Computed values

Formula & System & Theory & Remark & Result \\
\hline
clean Si0.75Ge0.25(001)-2×1, strained to the lattice of Si (−1.0%) & reaction SiH4(g) → SiH3* + H* (dissociative adsorption; SiH3 goes to the Ge atom and H to the Si atom) at the two atoms of one dimer (bare Si and bare Ge), 2.36 nm² cell & r2SCAN+rVV10 & not checked against measurements; one random arrangement of the alloy & adsorption energy before reaction (negative if bound) -0.45 eV; reaction energy (from the separated reactants to the product) -1.91 eV \\
Si(111) with one H on each top Si atom & etch step (*Si)SiF3 + HCl(g) → *SiH + SiClF3(g) (HCl breaking the last Si-Si back bond; once the site has reacted with 2 HF), 1.15 nm^2 surface supercell & HSE06-D3(BJ)//r2SCAN+rVV10 & not checked against measurements & adsorption energy before reaction (negative if bound) -0.23 eV; reaction energy (from the separated reactants to the separated products, at the best site found) -1.06 eV \\
amorphous InGaZnO4 with 6.9 OH/nm² & reaction O-In(NMe2)2* + H2O → O-In(NMe2)(OH)* + HNMe2 (co-reactant's ligand exchange; following O-H* + In(NMe2)3 → O-In(NMe2)2* + HNMe2; the grafted In is bonded to one O and one OH of the surface), periodic surface cell, 1.16 nm² & RPBE//r2SCAN+rVV10 & not checked against measurements; one patch of a glass that a learned potential made & adsorption energy before reaction (negative if bound) -0.28 eV; reaction energy (from the separated reactants to the separated products) -0.34 eV; reaction energy (from the separated reactants to the separated products, at the best site found) -0.63 eV; reaction energy (from the separated reactants to the adsorbed products, before desorption) -1.01 eV; desorption energy of the gaseous product 0.67 eV \\
bare silicon (001) wafer surface, 2×1 reconstructed & reaction NH3(g) → NH2* + H* (dissociative adsorption) at the two atoms of one dimer (bare Ge and bare Ge), periodic surface cell, 2.36 nm² & HSE06-D3(BJ)//r2SCAN+rVV10 & not checked against measurements; the adsorbed state is at another site & adsorption energy before reaction (negative if bound) -1.62 eV \\
clean m-ZrO2 (-111) surface & etch step COF2(g) → COF (on 1 O and 1 Zr) + F (on 1 Zr) (COF2 breaking its C-F bond), supercell cross-section 1.33 nm² & RPBE//r2SCAN+rVV10 & not checked against measurements & adsorption energy before reaction (negative if bound) 0.20 eV; reaction energy (from the separated reactants to the product) -1.83 eV \\
α-cristobalite SiO2(101) with 4.9 single silanols per nm² & etch step (*O)3Si(CF3) + H2O(g) → (*O)3Si(OH) + CHF3(g) (H2O replacing CF3), 1.63 nm² cell & r2SCAN+rVV10 & not checked against measurements & adsorption energy before reaction (negative if bound) -0.58 eV; reaction energy (from the separated reactants to the separated products) -1.50 eV; reaction energy (from the separated reactants to the adsorbed products, before desorption) -1.83 eV; desorption energy of the gaseous product 0.33 eV \\
TiN(111), with a full layer of O in the places of the next N, and H on one O in three & reaction O-H* + HfCl4 → O-HfCl3* + HCl (first ligand exchange), periodic surface cell, 0.93 nm² & rev-vdW-DF2//r2SCAN+rVV10 & not checked against measurements & adsorption energy before reaction (negative if bound) -1.14 eV; reaction energy (from the separated reactants to the separated products) -1.00 eV; reaction energy (from the separated reactants to the adsorbed products, before desorption) -1.42 eV; desorption energy of the gaseous product 0.42 eV \\
β-ZrF4(100) & ligand transfer F* + Sn(acac)2 → acac* + SnF(acac), which hands acac to a top Zr atom (originally bonded to 6 F), 1.54 nm² cell & r2SCAN+rVV10 & not checked against measurements & adsorption energy before reaction (negative if bound) -1.77 eV; reaction energy (from the separated reactants to the separated products) -1.22 eV; reaction energy (from the separated reactants to the adsorbed products, before desorption) -2.88 eV; desorption energy of the gaseous product 1.66 eV; reaction energy (from the separated reactants to the separated products, in the surface's lowest form found) -1.32 eV \\